{"compound": "HfSiO₄", "space_group": "I4₁/amd", "system": "N dopant on an O site (N_O), charge +2, spin 1/2, about C1 symmetry, nucleus: Hf with 8 O at 2.03 to 2.49 Å, 3.4 Å from the atom with the most spin", "method": "r2SCAN on HSE06 geometries", "remark": "a lower, rearranged state exists; the isotropic part lacks core polarization", "¹⁷⁷Hf Fermi contact hyperfine interaction [MHz]": 5.46, "¹⁷⁷Hf dipolar HFC A_dip (A∥ = A_iso + 2A_dip) [MHz]": 1.04}
{"compound": "MgRh₆As₄", "space_group": "P6̄m2", "system": "r2SCAN-optimized geometry", "method": "r²SCAN", "vF (Fermi-surface average) [×10⁵ m/s]": 3.49}
{"compound": "dissociative electron capture by gaseous PH(NH₂) to give P(NH₂) + H⁻", "method": "ωB97M-V//ωB97X-D3(BJ)", "remark": "not checked against measurements; a structure keeps a stray imaginary mode; a ground state's spin is unsure", "thermodynamic threshold energy at 0 K [eV]": 2.52}
{"compound": "α-Al2O3", "space_group": "R-3c", "system": "Au on Al's site, charge +2, no free-carrier scattering, 1e20 defects/cm³, 300 K, relaxation-time approximation", "method": "r2SCAN + T-matrix and Boltzmann transport", "remark": "this method missed its lab check on dopants that give free carriers; the defect's scattering is probably a little low; may not be converged in the phonon mesh", "vibrational frequency below which modes carry 50% of the phonon heat flux [THz]": 4.8, "MFP below which phonons contribute 50% of the lattice thermal conductivity [nm]": 28}